First-principles data

Hf2P (Pnnm, No. 58) was studied in RPBE//rev-vdW-DF2 (remark: not checked against measurements), where its harmonic enthalpy of formation at 298 K (from solid Hf and black phosphorus) equals -0.982 eV/atom.
Within r2SCAN+rVV10//rev-vdW-DF2, VP2 (vanadium diphosphide) (C2/m, No. 12) (remark: not checked against measurements) is found to have a harmonic enthalpy of formation at 298 K (from solid V and black phosphorus) of -0.685 eV/atom.
D8m pentatungsten trisilicide was studied in r2SCAN+rVV10//rev-vdW-DF2, where its harmonic enthalpy of formation at 298 K equals -0.166 eV/atom.
Within optB88-vdW//rev-vdW-DF2, NiP3 (Im-3) (remark: not checked against measurements) is found to have a harmonic enthalpy of formation at 298 K (from solid Ni and black phosphorus) of -0.291 eV/atom.
Within r2SCAN+rVV10//rev-vdW-DF2, Ta4N5 (I4/m, No. 87) (remark: not checked against measurements) is found to have a harmonic enthalpy of formation at 298 K (from solid Ta and N2 gas at 1 bar) of -1.328 eV/atom.
O1-cobalt dioxide was studied in RPBE//rev-vdW-DF2 (remark: not checked against measurements; has imaginary modes; open d shells are described poorly without a U), where its harmonic enthalpy of formation at 298 K (from solid Co and O2 gas at 1 bar) equals -0.669 eV/atom.
ε-hafnium dihydride was studied in rev-vdW-DF2 (remark: not checked against measurements), where its harmonic enthalpy of formation at 298 K (from solid Hf and H2 gas at 1 bar) equals -0.468 eV/atom.
Within r2SCAN+rVV10//rev-vdW-DF2, PtBr3 (platinum tribromide) (R-3, No. 148) (remark: not checked against measurements) is found to have a harmonic enthalpy of formation at 298 K (from solid Pt and Br2 gas at 1 bar) of -0.540 eV/atom.
VP4 (vanadium tetraphosphide) (C2/c, No. 15) was studied in RPBE//rev-vdW-DF2 (remark: not checked against measurements), where its harmonic enthalpy of formation at 298 K (from solid V and black phosphorus) equals -0.355 eV/atom.
TiBr3 (titanium tribromide) (R-3, No. 148) was studied in rev-vdW-DF2 (remark: not checked against measurements; has imaginary modes; open d shells are described poorly without a U), where its harmonic enthalpy of formation at 298 K (from solid Ti and Br2 gas at 1 bar) equals -1.462 eV/atom.
Within r2SCAN+rVV10//rev-vdW-DF2, tetragonal Pt3Al (P4/mbm, No. 127) is found to have a harmonic enthalpy of formation at 298 K of -0.725 eV/atom.
3C-SiC (F-43m) was studied in optB88-vdW//rev-vdW-DF2 (remark: not checked against measurements), where its harmonic enthalpy of formation at 298 K equals -0.261 eV/atom.
Within optB88-vdW//rev-vdW-DF2, skutterudite iridium triphosphide (remark: not checked against measurements) is found to have a harmonic enthalpy of formation at 298 K (from solid Ir and black phosphorus) of -0.632 eV/atom.
WB4 (tungsten tetraboride) (P6_3/mmc, No. 194) was studied in optB88-vdW//rev-vdW-DF2 (remark: not checked against measurements), where its harmonic enthalpy of formation at 298 K equals -0.221 eV/atom.
Cu3P (P63cm) was studied in r2SCAN+rVV10//rev-vdW-DF2 (remark: not checked against measurements), where its harmonic enthalpy of formation at 298 K (from solid Cu and black phosphorus) equals -0.052 eV/atom.
VF4 (vanadium tetrafluoride) (P2_1/c, No. 14) was studied in RPBE//rev-vdW-DF2 (remark: not checked against measurements; has imaginary modes; open d shells are described poorly without a U), where its harmonic enthalpy of formation at 298 K (from solid V and F2 gas at 1 bar) equals -2.696 eV/atom.
MoBr2 (Cmce) was studied in rev-vdW-DF2 (remark: not checked against measurements), where its harmonic enthalpy of formation at 298 K (from solid Mo and Br2 gas at 1 bar) equals -0.854 eV/atom.
Within RPBE//rev-vdW-DF2, NiO2 (nickel dioxide) (R-3m, No. 166) (remark: not checked against measurements) is found to have a harmonic enthalpy of formation at 298 K (from solid Ni and O2 gas at 1 bar) of -0.532 eV/atom.
RuZn3 (I4/mmm, No. 139) was studied in r2SCAN+rVV10//rev-vdW-DF2 (remark: not checked against measurements), where its harmonic enthalpy of formation at 298 K equals -0.176 eV/atom.
Within RPBE//rev-vdW-DF2, CoB (cobalt monoboride) (Pnma, No. 62) (remark: not checked against measurements) is found to have a harmonic enthalpy of formation at 298 K of -0.375 eV/atom.
Cr3Si-type trimolybdenum silicide was studied in RPBE//rev-vdW-DF2, where its harmonic enthalpy of formation at 298 K equals -0.311 eV/atom.
Within optB88-vdW//rev-vdW-DF2, ZrI4 (zirconium tetraiodide) (C2/c, No. 15) (remark: not checked against measurements; has imaginary modes) is found to have a harmonic enthalpy of formation at 298 K (from solid Zr and I2 gas at 1 bar) of -1.310 eV/atom.
Zr3P (P42/n) was studied in optB88-vdW//rev-vdW-DF2 (remark: not checked against measurements), where its harmonic enthalpy of formation at 298 K (from solid Zr and black phosphorus) equals -0.879 eV/atom.
Within r2SCAN+rVV10//rev-vdW-DF2, WCl2 (Cmce) (remark: not checked against measurements) is found to have a harmonic enthalpy of formation at 298 K (from solid W and Cl2 gas at 1 bar) of -0.937 eV/atom.
Within optB88-vdW//rev-vdW-DF2, WO2Cl2 (tungsten dichloride dioxide) (Pmc2_1, No. 26) (remark: not checked against measurements; has imaginary modes) is found to have a harmonic enthalpy of formation at 298 K (from solid W and O2 gas at 1 bar and Cl2 gas at 1 bar) of -1.805 eV/atom.
Within rev-vdW-DF2, Mo3P (trimolybdenum phosphide) (I-42m, No. 121) (remark: not checked against measurements) is found to have a harmonic enthalpy of formation at 298 K (from solid Mo and black phosphorus) of -0.352 eV/atom.
Within r2SCAN+rVV10//rev-vdW-DF2, TiZn2 Laves phase (remark: not checked against measurements) is found to have a harmonic enthalpy of formation at 298 K of -0.306 eV/atom.
Within rev-vdW-DF2, delta-niobium dihydride (remark: not checked against measurements) is found to have a harmonic enthalpy of formation at 298 K (from solid Nb and H2 gas at 1 bar) of -0.216 eV/atom.
ZnP4 (zinc tetraphosphide) (P4_12_12, No. 92) was studied in optB88-vdW//rev-vdW-DF2 (remark: not checked against measurements), where its harmonic enthalpy of formation at 298 K (from solid Zn and black phosphorus) equals -0.122 eV/atom.
Within rev-vdW-DF2, MoAl4 (Cm, No. 8) is found to have a harmonic enthalpy of formation at 298 K of -0.243 eV/atom.
IrF4 (iridium tetrafluoride) (Fdd2, No. 43) was studied in RPBE//rev-vdW-DF2 (remark: not checked against measurements; open d shells are described poorly without a U), where its harmonic enthalpy of formation at 298 K (from solid Ir and F2 gas at 1 bar) equals -1.254 eV/atom.
Within r2SCAN+rVV10//rev-vdW-DF2, beta-palladium(II) chloride (R-3, No. 148) (remark: not checked against measurements; counts from a falsely ferromagnetic state of an element; has imaginary modes) is found to have a harmonic enthalpy of formation at 298 K (from solid Pd and Cl2 gas at 1 bar) of -0.693 eV/atom.